Formula & Case & Method & Remark & Eb,p (classical, CC diagram, q = -1 before capture) [eV] \\
\hline
baddeleyite-type hafnium dioxide & F interstitial, spin state with total moment 1 μB for defect charge 0 and 0 μB for defect charge -1, metastable form of the defect at charge -1 & DD-r2SCAN & the host also self-traps holes; from an extrapolated curve; such barriers missed their lab check, and real ones can be far lower & 0.07 \\